Compound, Space group, Theory, Remark, Energy of mixing from Nb3Al and Nb3In in the Pm-3n structure [meV/atom]
Nb6AlIn, Pm-3, TPSS, doubtful: the cell and its end members may not have kept one structure, 2.235